{"formula": "silver cadmium mercury bromide (Ag4CdHgBr8)", "sg": "Amm2", "xc": "HSE", "average bond length from Cd to its 4 closest atoms [Å]": 2.629}
{"formula": "Cs2Li2CdHgSe4", "sg": "C222", "xc": "GGA-PBEsol", "average bond length from Cd to its 4 closest atoms [Å]": 2.652}
{"formula": "Be2ZnCd2SSe4", "sg": "Cm", "xc": "HSE", "average bond length from Cd to its 4 closest atoms [Å]": 2.585, "average bond length from Zn to its 4 closest atoms [Å]": 2.434}
{"formula": "Cd2Hg3SeTe4", "sg": "C2", "xc": "r²SCAN", "average bond length from Cd to its 4 closest atoms [Å]": 2.798, "average bond length from Hg to its 4 closest atoms [Å]": 2.819}
{"formula": "magnesium cadmium selenide (Mg5CdSe6)", "sg": "C2/m", "xc": "r²SCAN", "average bond length from Cd to its 4 closest atoms [Å]": 2.807, "average bond length from Mg to its 4 closest atoms [Å]": 2.741}
{"formula": "magnesium cadmium selenide (MgCd2Se3)", "sg": "C2", "xc": "r²SCAN", "average bond length from Cd to its 4 closest atoms [Å]": 2.687, "average bond length from Mg to its 4 closest atoms [Å]": 2.606}
{"formula": "NaZnCdInS4", "sg": "Cm", "xc": "GGA-PBEsol", "average bond length from Cd to its 4 closest atoms [Å]": 2.544, "average bond length from Zn to its 4 closest atoms [Å]": 2.374}
{"formula": "Mg2MnCdS2Te2", "sg": "Cm", "xc": "HSE", "average bond length from Cd to its 4 closest atoms [Å]": 2.710, "average bond length from Mn to its 4 closest atoms [Å]": 2.632}
{"formula": "Mg3Cd2BeS3Te3", "sg": "Cm", "xc": "r²SCAN", "average bond length from Cd to its 4 closest atoms [Å]": 2.633, "average bond length from Mg to its 4 closest atoms [Å]": 2.667}
{"formula": "Cd4ZnS3Se2", "sg": "Cm", "xc": "HSE", "average bond length from Cd to its 4 closest atoms [Å]": 2.590}